Calculated properties

With r²SCAN, we obtain for La2PdAu (Pmc21, orthorhombic) a field gradient Vzz (Pd) of -6.94 ×10²¹ V/m², a field gradient's asymmetry (Pd) of 0.38, a quadrupole coupling size (Pd) of 111 MHz and a highest NQR line (Pd) of 32.3 MHz.